C14 WBe2 in P6_3/mmc by DFT-r2SCAN → total magnetic moment per atom 0.00 μ_B/atom
NdSb3Te6 in R3m by r2SCAN+rVV10 (remark: 4f moments left out) → total magnetic moment per atom 0.00 μ_B/atom
BaAl2Ge2 in P-3m1 by DFT-r2SCAN → total magnetic moment per atom 0.00 μ_B/atom
Tl2GeS3 in P-1 by r2SCAN+rVV10 → total magnetic moment per atom 0.00 μ_B/atom
Ba3Ga2Al3 in P63/mmc by DFT-r2SCAN → total magnetic moment per atom 0.00 μ_B/atom
Pb3TiO6 in Cmc2_1 by r2SCAN+rVV10 → total magnetic moment per atom 0.00 μ_B/atom
V4O7 in P-1 by r2SCAN+U+rVV10 → total magnetic moment per atom 0.55 μ_B/atom
VMo2O6 in P4_2/mnm by r2SCANh → total magnetic moment per atom 0.33 μ_B/atom
YMn2O5 in Pbam by DFT-HSE06 → total magnetic moment per atom 0.00 μ_B/atom
KPF6 in R-3 by DFT-r2SCAN → total magnetic moment per atom 0.00 μ_B/atom
In3AlP4 in I-42m by DFT-HSE06 → total magnetic moment per atom 0.00 μ_B/atom
Ge4Te3Se in P2/c by r2SCAN+rVV10 → total magnetic moment per atom 0.00 μ_B/atom
K2AgF4 in P21/c by DFT-r2SCAN (remark: the magnetic order is undecided) → total magnetic moment per atom 0.14 μ_B/atom
Sr3CaTi4O12 in Pm by DFT-PBEsol → total magnetic moment per atom 0.00 μ_B/atom
CoBe3 in Fm-3m by DFT-r2SCAN (remark: the magnetic order is undecided) → total magnetic moment per atom 0.00 μ_B/atom
LaRh3PtB in P6/mmm by DFT-r2SCAN → total magnetic moment per atom 0.00 μ_B/atom
Sc4CS3 in I4/mmm by DFT-r2SCAN → total magnetic moment per atom 0.00 μ_B/atom
HfAg in P4/nmm by optB86b-vdW → total magnetic moment per atom 0.00 μ_B/atom
Mg5Te4S in Immm by r2SCANh → total magnetic moment per atom 0.00 μ_B/atom
V3S in I-42m by DFT-r2SCAN → total magnetic moment per atom 0.00 μ_B/atom
Mg4MnTe4Se in Cm by DFT-HSE06 → total magnetic moment per atom 0.00 μ_B/atom
KCuZrSe3 in Cmcm by DFT-HSE06 → total magnetic moment per atom 0.00 μ_B/atom
Sc2Mn12GaGe11 in P-6m2 by DFT-r2SCAN → total magnetic moment per atom 0.02 μ_B/atom
Sb10Se3 in R-3m by r2SCAN+rVV10 → total magnetic moment per atom 0.00 μ_B/atom
Ca3LaCr2Ti2O12 in Pm by DFT-r2SCAN → total magnetic moment per atom 0.00 μ_B/atom
TiRh2Cu in P4/mmm by DFT-r2SCAN → total magnetic moment per atom 0.00 μ_B/atom
Nb3Tc2 in P4/mmm by r2SCAN+rVV10 → total magnetic moment per atom 0.00 μ_B/atom
Li2Fe(CO3)2 in P2_1/c by DFT-r2SCAN → total magnetic moment per atom 0.00 μ_B/atom
zincite (ZnO) by r2SCAN+rVV10 → total magnetic moment per atom 0.00 μ_B/atom; vs experiment: ZnO (P63mc): saturation moment per atom = 0.0045 μB (298 K, defect-induced magnetism, 480 nm thick film, maximum versus thickness; bulk is diamagnetic, SQUID magnetometry)
Li3Al(BO3)2 in P-1 by DFT-r2SCAN → total magnetic moment per atom 0.00 μ_B/atom
CoAlSi in Pnma by DFT-r2SCAN → total magnetic moment per atom 0.00 μ_B/atom
TaPd in P4/nmm by DFT-r2SCAN → total magnetic moment per atom 0.00 μ_B/atom